First-principles data

[HSE06 on r²SCAN geometries] glassy InGaZnO4, O atom (bonded to 1 Ga and 2 Zn; 3.78 Å from the defect) at interstitial H (charge -1; as a hydroxyl; nearest metals Zn at 2.6 Å, Zn at 2.7 Å, In at 2.7 Å, Ga at 3.1 Å and Ga at 3.3 Å) (remark: such values missed their lab check; a learned potential made the glass; metals trap two of the electrons, and in HSE06 such forms are almost never as stable as charge +1; includes a lasting rearrangement of the glass): electric quadrupole coupling constant C_Q of the O-17 nucleus = 5.10 MHz
[DFT-r2SCAN] a-InGaZnO (In:Ga:Zn = 3:1:2), O atom (bonded to 2 In and 1 Ga at 1.86 to 2.13 Å), non-defective cell, melt-quench realization 5 (remark: such values missed their lab check; a learned potential made the glass): electric quadrupole coupling constant C_Q of the O-17 nucleus = 4.62 MHz, asymmetry parameter η of the electric field gradient tensor = 0.42
[HSE06 on r²SCAN geometries] amorphous In-Ga-Zn oxide (In:Ga:Zn = 2:1:1), O atom (bonded to 2 Ga and 2 Zn; 2.38 Å from the defect) at an O vacancy (charge 0; the missing O was bonded to 2 In, 1 Ga and 1 Zn; nearest metals Ga at 1.7 Å, In at 2.0 Å, In at 2.2 Å, Zn at 2.2 Å and Zn at 3.1 Å) (remark: such values missed their lab check; a learned potential made the glass; it may ionize in a larger cell): electric quadrupole coupling constant C_Q of the O-17 nucleus = 2.39 MHz